{"formula": "InGaPAs", "sg": "Pmm2", "xc": "GFN1-xTB (tight binding)", "remark": "without LO-TO splitting", "ω_max(Γ) [1/cm]": 351}
{"formula": "NbPt2", "sg": "Immm", "case": "-0.8% biaxial strain in the (001) plane", "xc": "r²SCAN", "remark": "without LO-TO splitting", "ω_max(Γ) [1/cm]": 201}
{"formula": "Cd₂ThS₄", "sg": "Cmmm", "xc": "GGA-PBEsol", "remark": "without LO-TO splitting", "ω_max(Γ) [1/cm]": 283}
{"formula": "CaLaSe₂", "sg": "P4/mmm", "xc": "r²SCAN", "remark": "without LO-TO splitting", "ω_max(Γ) [1/cm]": 189}